## amorphous phase of InGaZnO4 (3 K/ps quench), O atom (bonded to 2 In and 1 Ga; 3.97 Å from the defect) at interstitial H (charge +1; as a hydroxyl; nearest metals Zn at 2.4 Å, In at 2.7 Å, Zn at 2.9 Å, Ga at 3.0 Å and Zn at 3.0 Å)
r²SCAN results
remark: such values missed their lab check; a learned potential made the glass; includes a lasting rearrangement of the glass
nuclear quadrupole coupling constant C_Q of ¹⁷O: 5.30 MHz
ηQ: 0.45